Computed values

Q: What does PBEsol give for Ge4Ir8Li3Zn in I4/mmm?
A: The formation enthalpy is -0.24 eV/atom.

Task: estimate the r²SCAN result for Pd5Re in Cmmm ((001) plane strained biaxially by +2.4%).
Answer: a-axis length 3.992 Å, cell parameter along the b axis 11.95 Å, cell length c 3.783 Å, ρ 13.22 g/cm^3, mean nearest-neighbor separation 2.691 Å and distance from palladium to the closest atom in its first coordination shell 2.680 Å

Task: estimate the r²SCAN result for AlGaO2Zr12 in R-3 ((0001) plane strained biaxially by +1.5%).
Answer: lattice strain Δd/d_0 of the (0001) planes -1.019 %

Task: estimate the PBEsol result for CrFe2Ni5 in I4/mmm (remark: doubtful).
Answer: c13 168.6 GPa, c33 329.4 GPa, c44 155.2 GPa, largest local spin magnetic moment μ_spin 2.575 μ_B, Hill-averaged Poisson ratio 0.278 and longitudinal sound velocity v_l (polycrystalline) 6.382 km s⁻¹

Q: What does HSE06 give for Au3Y4Zn in P4/mmm ((001) plane strained biaxially by -3%, remaining dimensions unchanged)?
A: The DOS near E_F (about ±0.2 eV) is 0.455 states/eV per atom, the strain energy is 26.65 meV per atom and the half-trace of the in-plane stress tensor (compression negative) is -6.500 GPa.

Q: What does r²SCAN give for Ba3Cu2O5 in Immm?
A: The theoretical electronic band gap is 0.00 eV.

Q: What does mBEEF give for BiHf in P2_13?
A: The theoretical electronic band gap is 0.00 eV.

Q: What does r²SCAN give for CdHgS2 in Pna21 (+0.75% biaxial strain in the (001) plane)?
A: The atomic volume is 25.9 A^3/atom.